Simulation summary

DFT-HSE06 predicts that orthorhombic Ti₃N (No. 65) (using the Ti₃O cell parameters) has a density of states within about 0.2 eV of the Fermi energy of 0.393 states/eV per atom and an average Fermi velocity of 4.217 10⁵ m/s.
r2SCAN+rVV10 gives ScZnIn (F-43m) a density of states within about 0.2 eV of the Fermi energy of 0.203 states/eV per atom and an average Fermi velocity of 3.966 10⁵ m/s.
DFT-r2SCAN gives tetragonal NbRh₂Al₃ (No. 123) ((001) plane strained biaxially by -2%) a density of states within about 0.2 eV of the Fermi energy of 0.368 states/eV per atom, a strain energy E_s of 11.26 meV per atom and an average in-plane stress (tensile positive) of -6.160 GPa.
mBEEF gives orthorhombic TaVGe₂Si₂ (No. 38) a density of states within about 0.2 eV of the Fermi energy of 0.347 states/eV per atom.